Computed values

Ba₂LaBiO₆ in R3̄, #148 | SCAN0 | computed min. direct gap 5.165 eV [lab value: Ba2LaBiO6 (monoclinic double perovskite, C2/m): optical gap 1.77 eV (powder, diffuse reflectance)]
Ru₂HfSi in P4/mmm, #123 | DFT (r2SCAN) | θ_D from the mean sound velocity 445.6 K
MgBeZn2Se4 in P3m1 | DFT (r2SCAN) | electron effective mass 0.17 m_e
zinc-blende aluminum arsenide | WC | computed min. direct gap 1.865 eV [lab value: smallest direct gap 3.0 eV (zincblende)]
NbV₂Si₆ in C222, #21 | hybrid DFT (HSE06) | formation energy from the elements -0.54 eV atom⁻¹
In₅P₂AsNSb in Cm, #8 | DFT (PBEsol) | formation energy from the elements -0.04 eV atom⁻¹
CdZnTe2 in Pmc21, +4.5% shear strain between [100] and [001] | DFT (PBEsol) (remark: doubtful) | mean high-frequency relative permittivity 8.794 | n_∞ (orientational average) 2.966
Pb3Sn2SeTe4 in I4mm, +1.2% uniaxial strain along [100] | hybrid DFT (HSE06) | computed E_gap 0.42 eV